DFT results

r2SCAN+rVV10 run on TlHo3Te2 (space group Immm), (001) surface finished: surface energy per unit area = 0.91 J m-2
r²SCAN run on TaPd12In3 (space group I4/mmm, No. 139), (001) slab finished: surface energy per unit area = 1.43 J m-2
r2SCAN+rVV10 run on α-dipotassium tetrabromozincate, (10-2) slab finished: surface energy per unit area = 0.22 J m-2
r2SCAN+rVV10 run on Li2Ga2TeS3 (space group C2), (110) surface finished: surface energy per unit area = 0.58 J m-2
r²SCAN run on KMgP (space group P4/nmm), (001) surface finished: surface energy per unit area = 0.18 J m-2
r²SCAN run on Ni3In6Pb (space group Pmmn), (001) surface, no spin finished: surface energy per unit area = 0.55 J m-2
r2SCAN+rVV10 run on La2AlGe2 (space group Immm, No. 71), (130) slab finished: surface energy per unit area = 1.05 J m-2
r²SCAN run on Rb4OI2 (space group I4/mmm, No. 139), (110) slab finished: surface energy per unit area = 0.18 J m-2
r²SCAN run on Y18Cu6SnSi5S42 (space group R3), (10-11) surface finished: surface energy per unit area = 0.79 J m-2
r2SCAN+rVV10 run on Zn2Sn2As3P (space group C2), (40-1) surface (remark: may be polar) finished: surface energy per unit area = 0.93 J m-2
r2SCAN+U run on MnZrO3 (space group R3c, No. 161), (01-12) slab (remark: may be polar) finished: surface energy per unit area = 1.49 J m-2
r2SCAN+rVV10 run on Sc2OsAu (space group Fm-3m, No. 225), (311) slab finished: surface energy per unit area = 2.10 J m-2
r²SCAN run on Mn5Ga3 (space group P4/mmm), (113) surface finished: surface energy per unit area = 1.45 J m-2
r²SCAN run on Co15GaB16 (space group Cm, No. 8), (021) slab, no spin finished: surface energy per unit area = 1.92 J m-2
r²SCAN run on Mn11Pd21 (space group P4/mmm, No. 123), (001) slab finished: surface energy per unit area = 1.70 J m-2
r²SCAN run on Ta2MoIr (space group P4_2/mmc, No. 131), (100) slab finished: surface energy per unit area = 2.78 J m-2